Computed values

| Compound | Case | Theory | Remark | Result |
|---|---|---|---|---|
| gaseous SnMe3Cl | name: chlorotrimethyltin | binary-encounter-Bethe (BEB) theory on G0W0 levels//ωB97X-D3(BJ) | this method missed its lab check | total electron ionization (EI) cross-section maximum 17.3 Å² |
| gaseous i-C3F7I | name: heptafluoro-2-iodopropane | binary-encounter-Bethe (BEB) theory on G0W0 levels//ωB97X-D3(BJ) | this method missed its lab check | total electron ionization (EI) cross-section maximum 16.7 Å² |
| gaseous P(vinyl) | name: vinylphosphorus | binary-encounter-Bethe (BEB) theory on G0W0 levels//ωB97X-D3(BJ) | this method missed its lab check | total electron ionization (EI) cross-section maximum 9.08 Å² |
| gaseous SeH(NCO) | name: hydrido(isocyanato)selenium | binary-encounter-Bethe (BEB) theory on G0W0 levels//ωB97X-D3(BJ) | this method missed its lab check | total electron ionization (EI) cross-section maximum 9.00 Å² |
| gaseous Co(CO)2(NO)(CNMe) | name: dicarbonyl(methyl isocyanide)(nitrosyl)cobalt | binary-encounter-Bethe (BEB) theory on G0W0 levels//ωB97X-D3(BJ) | not checked against measurements; spin-contaminated | total electron ionization (EI) cross-section maximum 20.2 Å²; peak position of the electron-impact ionization cross section 94 eV |
| gaseous AlF2 | name: aluminium difluoride | binary-encounter-Bethe (BEB) theory on Hartree-Fock orbitals with an ωB97M-V threshold | this method missed its lab check | total electron ionization (EI) cross-section maximum 4.35 Å² |
| gaseous InH(OtBu) | name: (tert-butoxo)hydridoindium | binary-encounter-Bethe (BEB) theory on Hartree-Fock orbitals with an ωB97M-V threshold | this method missed its lab check | total electron ionization (EI) cross-section maximum 16.4 Å² |
| gaseous GeMe3(CH2Ph) | name: (benzyl)trimethylgermane | binary-encounter-Bethe (BEB) theory on Hartree-Fock orbitals with an ωB97M-V threshold | this method missed its lab check | total electron ionization (EI) cross-section maximum 27.2 Å² |
| gaseous Pt(OAc) | name: (acetato)platinum | binary-encounter-Bethe (BEB) theory on G0W0 levels//ωB97X-D3(BJ) | not checked against measurements | total electron ionization (EI) cross-section maximum 16.1 Å²; peak position of the electron-impact ionization cross section 78 eV |
| gaseous SbMe | name: methylantimony | binary-encounter-Bethe (BEB) theory on Hartree-Fock orbitals with an ωB97M-V threshold | this method missed its lab check | total electron ionization (EI) cross-section maximum 8.45 Å² |
| gaseous MgHCl | name: chlorohydridomagnesium | binary-encounter-Bethe (BEB) theory on G0W0 levels//ωB97X-D3(BJ) | this method missed its lab check | total electron ionization (EI) cross-section maximum 7.01 Å² |
| gaseous ZnMe(OCH2CF3) | name: methyl(2,2,2-trifluoroethoxo)zinc | binary-encounter-Bethe (BEB) theory on G0W0 levels//ωB97X-D3(BJ) | this method missed its lab check | total electron ionization (EI) cross-section maximum 15.0 Å² |